Computed values

1. β-Si3N4(0001) with 6.0 NH2 and 6.0 NH per nm², after 6.0 exchanges per nm² of NH2 for Cl, one impact of a neutral 50 eV Ar atom, incident along the normal, aimed at a point 0.1 Å from the highest Si atom, on a line that passes 1.00 Å from Cl 1.7 Å above the top and 0.10 Å from Si 0.1 Å below the top, slab at 0 K, depths below the host's highest atom, negative above it: r²SCAN molecular dynamics (remark: one trajectory, not a mean) kinetic energy of the projectile at t = 0.8 fs 50.01 eV, kinetic energy of the projectile at t = 5 fs 49.91 eV, kinetic energy of the projectile at t = 9.2 fs 48.92 eV, kinetic energy of the projectile at t = 13.4 fs 43.58 eV, kinetic energy of the projectile at t = 18.8 fs 28.10 eV, kinetic energy of the projectile at t = 25.3 fs 23.40 eV
2. amorphous In-Ga oxide (In:Ga = 1:1), In atom (bonded to 5 O at 2.05 to 2.38 Å), defect-free, quenched sample 6: HSE06 on r²SCAN geometries (remark: such values missed their lab check, which had only other elements; a learned potential made the glass) quadrupole coupling constant C_Q of ¹¹⁵In -91 MHz
3. polar orthorhombic (Pca21) ZrO2 with Nd on 6.25% of the cation sites and compensating vacancies on 1.56% of the O sites, clamped to the polar phase's (001) plane at +2% biaxial strain, in its own lowest orientation, one quasi-random Zr30Nd2O63 cell: LDA (remark: not checked against measurements) ΔE relative to the polar Pca2_1 film -12.7 meV per formula unit
4. rutile TiO2, clean (110) surface, ordered monolayer of the sulfonic acid C12H26O3S (R-SO3H → RSO3* + H*, R = dodecyl, H* on a surface anion), molecules packed at 2.61 per nm², 1 to a cell: BEEF-vdW on rev-vdW-DF2 geometries (remark: not checked against measurements; sensitive to the slab's thickness) ΔE_rxn per molecule (vs uncoated surface + gas, negative if favourable) -2.40 eV
5. a bilayer of ZrSSe (Se-Zr-S from the bottom) on SnS2 in AbC BaC stacking, sites lettered from the bottom, anions in capitals, strained to a common lattice: optB86b-vdW (remark: not checked against measurements; sensitive to the choice of valence shells) total energy minus that of the AbC AcB-stacked structure -10.19 meV per unit cell, interlayer separation measured between the facing planes of atoms 2.978 Å
6. a free-standing (101) film of 6 cation layers cut from tetragonal (P42/nmc) Hf0.5Zr0.5O2, indexed on a 3.6 × 3.6 × 5.2 Å cell, Hf and Zr in alternate planes, bare, doped with 1 Ta for Hf and 1 N for O per 45 Å² cell, dopants in the second cation layer: one-shot HSE06 on r²SCAN+rVV10 orbitals and geometries (remark: the same calculation in r2SCAN+rVV10 missed its lab check; the doped film is only metastable; the doped film is only metastable with the dopants in the middle) dopant segregation energy referenced to the mid-film site, negative when segregation is favored -0.439 eV per Ta
7. single-layer MoS2 in which S has been replaced by Cl at a density of 1.4 per square nanometre, recoil ejection of MoCl from the surface, outward-normal kick to the whole MoCl group incl. shared ligands, 5 Mo-S and 2 Cl-Mo bonds to the surface, Mo 1.77 Å below the highest atom, 1.40 nm² cell, 0 K, one trajectory, 15.32 eV recoil: r²SCAN molecular dynamics normal translational energy of MoCl at t = 119.5 fs 3.14 eV, normal translational energy of MoCl at t = 145.48 fs 2.42 eV, normal translational energy of MoCl at t = 170.59 fs 1.78 eV, normal translational energy of MoCl at t = 203.83 fs 1.32 eV, normal translational energy of MoCl at t = 242.3 fs 0.95 eV, normal translational energy of MoCl at t = 289.01 fs 0.76 eV
8. overall reaction MoCl5(g) + (39/4) SiH2I2(g) = MoSi2(s) + (5/4) SiCl4(g) + (13/2) SiHI3(g) + (13/2) H2(g): rev-vdW-DF2 (remark: this method missed its lab check, putting depositions too far uphill) electronic contribution to the reaction energy -5.17 eV, ΔrG at 200 °C, pi = 1 bar for every gas -6.45 eV, ΔrG at 300 °C, pi = 1 bar for every gas -6.67 eV, ΔrG at 400 °C, pi = 1 bar for every gas -6.91 eV
9. OH-terminated amorphous InGaZnO4 (6.9 OH nm⁻²), C atom (in a molecule with no bond to the surface; bonded to O and Mo; one of 6 alike) of intact adsorbed Mo(CO)6, θ = 0.86 nm⁻²: HSE06 ΔSCF on r²SCAN+rVV10 geometries (remark: its lab check passed, but had no case like this; one small patch, and a learned potential made the glass; the surface is metastable, as it has a lower form) binding energy Eb of the carbon 1s level with respect to the vacuum level of the surface without adsorbates (calibrated to one measured line) 292.62 eV
10. Ge–O bond cleavage in Ge(OH)-OGeOH (a cluster model of GeO) by HCl in aqueous solution, 3 extra explicit H2O, [preassociated etchant] = 1 M, associative mechanism: ωB97M-V/SMD//B3LYP-D4 (remark: this method missed its lab check) electronic energy of the product complex relative to the isolated reactants -85.0 kJ/mol
11. silicon (space group Fd-3m), interstitial calcium atom at a pure-edge Lomer dislocation, Burgers vector 1/2⟨110⟩, line along ⟨110⟩, glide plane (001), core structure: 5/7 ring, one defect per 15.4 Å of line: dielectric-dependent r²SCAN hybrid on r²SCAN geometries (remark: the same calculation in r2SCAN missed its lab check; the crystal between the cell's cores is strongly sheared) binding energy to the dislocation in charge state +2 (positive = attractive) 2.53 eV
12. amorphous mixed oxide of indium, gallium and zinc in the atomic proportions 2:1:3, O atom (neighbours Ga at 1.92 Å (which has 4 O), In at 2.19 Å (6 O), In at 2.21 Å (5 O), In at 2.43 Å (6 O); 2.69 Å from the defect) at an O vacancy (charge +2; the missing O was bonded to 3 In and 1 Zn; nearest metals In at 2.2 Å, Zn at 2.4 Å, In at 2.4 Å, In at 2.5 Å and Zn at 2.8 Å): HSE06 on r²SCAN geometries (remark: such values missed their lab check; a learned potential made the glass) ¹⁷O quadrupole coupling constant (C_Q) -3.57 MHz, EFG tensor asymmetry 0.79
13. hafnium silicate (space group I4_1/amd), complex formed by an Y-for-Hf substitution and an Al-for-Si substitution, charge -1, spin 1/2, about Cs symmetry, nucleus: Si with 4 O at 1.62 to 1.63 Å, 3.49 Å from the atom with the most spin, mean of 2 alike: r²SCAN on HSE06 geometries (remark: the isotropic part lacks core polarization) ²⁹Si isotropic hyperfine coupling constant 1.73 MHz, anisotropic ²⁹Si hyperfine constant b (A∥ = a + 2b) -0.29 MHz
14. dititanium nitride (space group P4_2/mnm), one He atom captured by the N monovacancy, He coordinated by 4 Ti, vacancy formation energy included, He referenced to He gas and removed N to elemental N: RPBE on rescaled r²SCAN geometries (remark: not checked against measurements) E_sol (no ZPE) 6.64 eV, E_sol incl. r2SCAN ZPE 6.72 eV
15. amorphous mixed oxide of indium, gallium and zinc in the atomic proportions 1:1:2, Ga atom (with a share of the trapped electrons; neighbours O at 1.84, 1.90 and 2.03 Å; nearest metal Zn at 2.56 Å; 1.59 Å from the defect) at an O vacancy (charge 0; the missing O was bonded to 2 In, 1 Ga and 1 Zn; nearest metals Ga at 1.6 Å, In at 1.9 Å, Zn at 2.3 Å, In at 2.7 Å and Ga at 3.0 Å): HSE06 ΔSCF on r²SCAN geometries (remark: not checked against measurements; a learned potential made the glass; includes a lasting rearrangement of the glass) XPS chemical shift ΔEb of the Ga 2p level relative to its mean in the defect-free film -0.54 eV
16. SiHF3 on the (100) surface of rhodium: optB88-vdW//rev-vdW-DF2 (remark: the same calculation in rev-vdW-DF2 missed its lab check on binding energies; some starts fell apart, so it may be short-lived) harmonic free energy of adsorption at 10 Pa and 200 °C 0.80 eV, harmonic free energy of adsorption at 10 Pa and 300 °C 1.01 eV, harmonic free energy of adsorption at 10 Pa and 400 °C 1.22 eV